Mo(110), with half a layer of O in threefold hollows (2×1), C atom (bonded to 2 O and C) of intact adsorbed CF3COOH, coverage 0.89 per nm²; PBEsol ΔSCF on r2SCAN+rVV10 geometries (remark: not checked against measurements; at best metastable, as a reacted form is lower); C 1s binding energy shift with respect to C bound to 2 O and another C in gaseous CF3COOH (adsorbate-free surface's work function added): -3.58 eV
diamond cubic Si [Fd-3m], C on Si's site next to interstitial Cl, charge -1, atom: C with 3 Si at 1.89 to 1.90 Å, part of the defect; PBEsol ΔSCF on r2SCAN geometries (remark: such values missed their lab check; one k-point can split like atoms by about 0.3 eV); C 1s BE shift referenced to the carbon-on-silicon defect with charge 0: -2.06 eV
hydroxylated monoclinic HfO2(-111), with 2.3 terminal OH and 2.3 bridging OH per nm², C atom (in C12H15HfO; bonded to 3 H and C; one of 2 alike) of the adsorbed product of the step O-Hf(MeCp)2(OMe)* + H2O → O-Hf(MeCp)2(OH)* + MeOH (earlier: Hf(MeCp)2Me(OMe) binds at O-H and loses Me as CH4), coverage 0.76 per nm²; PBEsol ΔSCF on r2SCAN+rVV10 geometries (remark: not checked against measurements; the product may have lower forms); core-level C 1s binding-energy shift (relative to C bonded to 3 H and C in gaseous Hf(MeCp)2Me(OMe)): -0.18 eV
α-cristobalite SiO2(101) surface with 4.9 single silanol groups per nm², C atom (in a molecule with no bond to the surface; bonded to 2 C and S) of intact adsorbed PhSH, adsorption density 0.61 nm⁻²; PBEsol ΔSCF on r2SCAN+rVV10 geometries (remark: not checked against measurements); core-level C 1s binding-energy shift (relative to C bonded to 2 C and S in gaseous PhSH): -0.03 eV
Al2O3(0001) (α phase, clean surface), C atom (bonded to H, 2 C and Pt, and to Al of the surface) of intact adsorbed Pt(MeCp)Me3, adsorption density 0.73 nm⁻²; r2SCAN ΔSCF on r2SCAN+rVV10 geometries (remark: not checked against measurements); core-level C 1s binding-energy shift (relative to C bonded to H, 2 C and Pt in gaseous Pt(MeCp)Me3, 1.43, 1.43 and 2.33 Å from its heavy neighbours): 0.14 eV; initial-state part of the C 1s shift (relative to C bonded to H, 2 C and Pt in gaseous Pt(MeCp)Me3, 1.43, 1.43 and 2.33 Å from its heavy neighbours): 0.90 eV; final-state (screening) part of the C 1s shift (relative to C bonded to H, 2 C and Pt in gaseous Pt(MeCp)Me3, 1.43, 1.43 and 2.33 Å from its heavy neighbours): -0.76 eV
bare (111)-oriented rhodium surface, C atom (bonded to 3 H and Si; one of 2 alike) of intact adsorbed SiMe2(NMe2)2, adsorption density 1.01 nm⁻²; PBEsol ΔSCF on r2SCAN+rVV10 geometries (remark: not checked against measurements; the hole is probably overscreened in this small cell); ΔBE(C 1s) vs. C bonded to 3 H and Si in Me2Si(NMe2)2(g) after adding Φ of the adsorbate-free surface: 0.04 eV
hydroxylated (-111) surface of monoclinic ZrO2 with 4.5 bridging OH groups per nm², C atom (bonded to 3 H and C) of intact adsorbed EtSH, adsorption density 0.75 nm⁻²; PBEsol ΔSCF on r2SCAN+rVV10 geometries (remark: not checked against measurements; at best metastable, as a reacted form is lower); C 1s core-level shift vs. C bonded to 3 H and C in gaseous EtSH: -0.88 eV
bare CoSi2(111), ending in a Si-Co-Si trilayer, C atom (bonded to O and Mo; one of 5 alike) of intact adsorbed Mo(CO)6, coverage 0.91 per nm²; RPBE ΔSCF on r2SCAN+rVV10 geometries (remark: not checked against measurements; at best metastable, as a reacted form is lower); C 1s core-level shift (work function of the adsorbate-free surface added) with respect to C bound to O and Mo in gaseous molybdenum hexacarbonyl: -2.03 eV
4H-carborundum, C vacancy next to a C vacancy, 4H polytype, charge -2, on the C site with 4 Si at 1.89 Å, atom: C with 4 Si at 1.84 to 1.89 Å, 3.2 Å from the defect; HSE06 ΔSCF on r2SCAN geometries (remark: such values missed their lab check); C 1s BE shift referenced to the same crystallographic site in the pristine host: -1.16 eV; C 1s binding energy minus its site-averaged value in the defect-free lattice: -1.18 eV
Ru(0001), with a quarter layer of O in hcp hollows (2×2), C atom (bonded to H, 2 C and Ru; one of 5 alike) of intact adsorbed RuCpEt(CO)2, coverage 0.99 per nm²; r2SCAN ΔSCF on r2SCAN+rVV10 geometries (remark: not checked against measurements; at best metastable, as a reacted form is lower); core-level C 1s binding-energy shift (relative to C bonded to H, 2 C and Ru in gaseous RuCpEt(CO)2, after adding the adsorbate-free surface's work function): -0.75 eV; initial-state part of the C 1s shift (relative to C bonded to H, 2 C and Ru in gaseous RuCpEt(CO)2, after adding the adsorbate-free surface's work function): 1.15 eV; final-state (screening) part of the C 1s shift (relative to C bonded to H, 2 C and Ru in gaseous RuCpEt(CO)2, after adding the adsorbate-free surface's work function): -1.90 eV
clean NiAl(110) slab, C atom (bonded to 2 H, O and C; one of 4 alike) of intact adsorbed Si(OEt)4, adsorption density 1.08 nm⁻²; r2SCAN ΔSCF on r2SCAN+rVV10 geometries (remark: not checked against measurements; partly dissociated, with a bond stretched by over 18%; the hole is probably overscreened in this small cell); core-level C 1s binding-energy shift (relative to C bonded to 2 H, O and C in gaseous Si(OEt)4, after adding the adsorbate-free surface's work function): -0.38 eV; final-state (screening) part of the C 1s shift (relative to C bonded to 2 H, O and C in gaseous Si(OEt)4, after adding the adsorbate-free surface's work function): -1.70 eV
clean RuAl(110) slab, C atom (in C8H12Pt; bonded to H and 2 C, and to Ru of the surface; C-C 1.46 to 1.47 Å, C-surface Ru 2.16 Å) of reacted Pt(MeCp)Me3 (split into C8H12Pt (on Al and Ru), CH3 (on Al and Ru) and H (on Ru)), adsorption density 1.00 nm⁻²; r2SCAN ΔSCF on r2SCAN+rVV10 geometries (remark: not checked against measurements; other products may be lower); core-level C 1s binding-energy shift (relative to C bonded to H, 2 C and Pt in gaseous Pt(MeCp)Me3, 1.43, 1.43 and 2.33 Å from its heavy neighbours, after adding the adsorbate-free surface's work function): -0.80 eV; initial-state part of the C 1s shift (relative to C bonded to H, 2 C and Pt in gaseous Pt(MeCp)Me3, 1.43, 1.43 and 2.33 Å from its heavy neighbours, after adding the adsorbate-free surface's work function): 1.84 eV; final-state (screening) part of the C 1s shift (relative to C bonded to H, 2 C and Pt in gaseous Pt(MeCp)Me3, 1.43, 1.43 and 2.33 Å from its heavy neighbours, after adding the adsorbate-free surface's work function): -2.64 eV
clean TiN(100) slab, C atom (bonded to 3 H and Al, and to Ti of the surface) of intact adsorbed AlMe2Cl, adsorption density 0.86 nm⁻²; r2SCAN ΔSCF on r2SCAN+rVV10 geometries (remark: not checked against measurements); vacuum-referenced C 1s BE shift (adsorbate-free substrate's work function added) from the vapor-phase Me2AlCl value for C with bonds to 3 H and Al: -2.71 eV; initial-state part of the C 1s shift (relative to C bonded to 3 H and Al in gaseous AlMe2Cl, after adding the adsorbate-free surface's work function): -0.58 eV; final-state (screening) part of the C 1s shift (relative to C bonded to 3 H and Al in gaseous AlMe2Cl, after adding the adsorbate-free surface's work function): -2.13 eV
amorphous Si3N4 with NH2 and NH surface densities of 4.3 and 4.3 nm⁻², respectively, C atom (bonded to 3 H and C; one of 3 alike) of intact adsorbed GaEt3, adsorption density 0.86 nm⁻²; HSE06 ΔSCF on r2SCAN+rVV10 geometries (remark: not checked against measurements; one small patch, and a learned potential made the glass; the surface is metastable, as it has a lower form); C 1s core-level shift with respect to C bound to 3 H and one C in gas-phase triethylgallium: -1.68 eV
Ir(111), with a quarter layer of O in fcc hollows (2×2), C atom (bonded to 3 H and C; one of 3 alike) of intact adsorbed GaEt3, coverage 0.98 per nm²; PBEsol ΔSCF on r2SCAN+rVV10 geometries (remark: not checked against measurements; at best metastable, as a reacted form is lower); C 1s XPS chemical shift from C bound to 3 H and one C in gas-phase Ga(C2H5)3, with the work function of the surface before adsorption added: -1.23 eV
nitrided SiO2 on 4H-SiC(11-20), C atom (bonded to 1 H at 1.08 Å and 3 Si at 1.86 to 1.87 Å; bonded to the added H; 3.9 Å into the 4H-SiC from the interface) at a Si vacancy with added 4 H (charge 0; 1.9 Å into the 4H-SiC from the interface) in a stack; r2SCAN ΔSCF on HSE06 geometries (remark: atoms' shifts narrowly missed their lab check; one small model of the interface); C 1s core-level shift (CLS) referenced to the average binding energy inside the 4H-SiC with the defect absent: -0.02 eV
amorphous InGaZnO4 with 6.9 OH per nm², C atom (bonded to 3 H and C; one of 3 alike) of intact adsorbed AlEt3, coverage 0.86 per nm²; r2SCAN ΔSCF on r2SCAN+rVV10 geometries (remark: not checked against measurements; one small patch, and a learned potential made the glass; the surface is metastable, as it has a lower form; at best metastable, as a reacted form is lower); shift in carbon 1s binding energy from that of carbon bonded to 3 H and one C in the gas-phase AlEt3 monomer: -1.28 eV; initial-state part of the C 1s shift (relative to C bonded to 3 H and C in gaseous AlEt3): -0.20 eV; final-state (screening) part of the C 1s shift (relative to C bonded to 3 H and C in gaseous AlEt3): -1.08 eV
a-Ta2O5 functionalized with OH at 4.7 groups/nm², C atom (in C6H18N3Ti; bonded to 3 H and N; one of 6 alike) of the adsorbed product of the step O-H* + Ti(NMe2)4 → O-Ti(NMe2)3* + HNMe2, adsorption density 0.79 nm⁻²; HSE06 ΔSCF on r2SCAN+rVV10 geometries (remark: not checked against measurements; one small patch, and a learned potential made the glass; the surface is metastable, as it has a lower form; the product may have lower forms); C 1s core-level shift with respect to C bound to 3 H and N in gaseous Ti(NMe2)4: -0.85 eV
bare (110)-oriented tungsten surface, C atom (bonded to O and 2 C, and to W of the surface; one of 2 alike) of intact adsorbed hexafluoroacetylacetone (enol), adsorption density 0.88 nm⁻²; RPBE ΔSCF on r2SCAN+rVV10 geometries (remark: not checked against measurements); core-level C 1s binding-energy shift (relative to C bonded to O and 2 C in gaseous Hhfac, 1.23, 1.43 and 1.54 Å from its heavy neighbours, after adding the adsorbate-free surface's work function): -3.85 eV